Simulation summary

With hybrid DFT (HSE06), we obtain for BaCaS2 (#166) (at the lattice parameters of SrCaS2) a calculated minimum direct band gap of 3.336 eV. Calculations on scheelite-type barium molybdate(VI) (#88) (biaxial ε_∥ = -0.75%, (001) plane) with DFT (PBEsol) yield a calculated minimum direct band gap of 4.065 eV. When unstrained BaMoO4 (scheelite, I41/a) is measured, the optical gap is 4.5 eV (powder, ball-milled 5 h at 500 rpm, crystallite size 24 nm, UV-Vis absorption).